Simulation summary

Al(CH<sub>3</sub>)<sub>2</sub>Cl adsorbed on Al-terminated D023-ZrAl<sub>3</sub>(110) was studied in rev-vdW-DF2 (remark: this method missed its lab check on binding energies; some starts fell apart, so it may be short-lived), where its harmonic free energy of adsorption at 10 Pa (200 °C) equals -0.09 eV, its harmonic free energy of adsorption at 10 Pa (300 °C) equals 0.18 eV and its harmonic free energy of adsorption at 10 Pa (400 °C) equals 0.46 eV.